Simulation summary

| crystal | case | theory | remark | ²⁵Mg nuclear quadrupole coupling constant [MHz] | η_EFG |
|---|---|---|---|---|---|
| magnesia | Na_Mg-B_Mg, charge +1, spin 1/2, about C1 symmetry, nucleus: Mg with 6 O at 2.02 to 2.12 Å, 2.11 Å from the atom with the most spin | hybrid DFT (HSE06) | the sign means little, as η is near 1 | 3.03 | 0.93 |